Task: estimate the r²SCAN result for monoclinic N2PtS2Sr3 (Cm).
Answer: formation enthalpy -1.45 eV/atom

Q: What does r2SCAN+rVV10 give for trigonal CuMnP2Zn (P3m1)?
A: The formation enthalpy is -0.25 eV/atom.

Q: What does r2SCAN+rVV10 give for Cu2Zn3S4 (C2)?
A: The formation enthalpy is -0.70 eV/atom.

Q: What does r2SCAN+rVV10 give for monoclinic S4SbTa (C2/m)?
A: The formation enthalpy is -0.75 eV/atom.